Simulation summary

1. Sc2RuMg2 (space group I4/mmm): PET-OMat-S (machine-learned potential) bulk modulus K 58 GPa
2. BaGa2SeSTe2 (space group Ama2): PET-MAD-S 1.6 (machine-learned potential) G_H 15.35 GPa, VRH Young's modulus 38.79 GPa, highest zone-center phonon frequency of the computed cell 337.8 cm-1, energy of mixing ΔE_mix (reference states: BaGa₂Se₂Te₂ and BaGa₂S₂Te₂, both in space group Cccm) 1.038 meV/atom, VRH Poisson's ratio 0.263, aggregate compressional wave velocity V_P 3.171 km s⁻¹
3. ZnLaSi (space group No. 187), ε_biax = +1% in the (0001) plane: r2SCAN-L mean atomic volume 22.7 Å³/atom
4. cubic spinel AgIn₅S₈ (space group No. 216): revTPSS (remark: doubtful: it includes the strain energy of another functional's geometry) formation energy from the elements -0.53 eV/atom